Computed values

crystal & symmetry & theory & calculated VBM–CBM gap [eV] \\
\hline
PbTe$_{2}$ & Pnnm, orthorhombic & HSE06 & 0.71 \\
In$_{2}$TeS & Cm, monoclinic & TASK & 1.27 \\